Calculated properties

[a mean-field microkinetic model on RPBE//rev-vdW-DF2 (worse than guessing on published processes)] rhodium deposition on Rh(211) via successive Rh(EtCp)(chd) and N2H4 thermal ALD half-cycles, doses: 10 Pa for 2 s then 100 Pa for 10 s, with 5 s purges, chd: 1,3-cyclohexadiene (remark: this model missed its lab check; every site acts as a step edge in the model; the precursor already loosens a ligand as it lands; the model has no sink for the precursor's carbon, so any that stays limits growth; no growth of Rh, with solid C favoured; that may be false, as this functional puts deposition too far uphill; a gap in growth may be false, as a full layer can jam in the model): net Rh gain per ALD cycle at a substrate temperature of 100 °C = 0.00 atoms/nm²
[a mean-field microkinetic model on rev-vdW-DF2 (worse than guessing on published processes)] AB-type thermal ALD process (A = [RhCl(CO)2]2, B = SiH3Cl) for RhSi on Si-terminated RhSi(011) in the MnP structure (lattice constants b < a < c), doses: 10 Pa for 2 s then 100 Pa for 10 s, with 5 s purges (remark: this model missed its lab check; growth from the precursor alone may be false; the model has no sink for the precursor's carbon, so any that stays limits growth; some by-products' volatility is assumed; saturation is unsure, as dense layers rebuild the surface; unlimited, CVD-like growth from an endless supply of gas; the amount may depend on the film's assumed reach; the deposit may be partly another silicide or the metal): net Rh gain per ALD cycle at a substrate temperature of 400 °C = 40 atoms/nm², net Si gain per ALD cycle at a substrate temperature of 400 °C = 54 atoms/nm²